Within r2SCAN+U+rVV10, AuCr2SbO4 (P3) is found to have a mass density of 7.36 g cm⁻³, an E_hull (compound itself excluded from the hull) of 52 meV atom⁻¹ and a N(EF) of 0.04 per eV per atom.
ordered Mg0.5Zn2.5Ir (I4mm, tetragonal) was studied in the RPA on the bulk modulus (on r2SCAN's orbitals), where its B0 (RPA) equals 148 GPa.
Within r²SCAN, W3In (Fm-3m, cubic) is found to have a mass density of 16.43 g cm⁻³, an E_hull (compound itself excluded from the hull) of 569 meV atom⁻¹, an atomisation energy per atom of 6.01 eV/atom and a N(EF) of 0.62 per eV per atom.
Within r²SCAN, CdSc2O4 (Fd-3m) is found to have a mass density of 4.86 g cm⁻³ and an atomisation energy per atom of 6.04 eV/atom.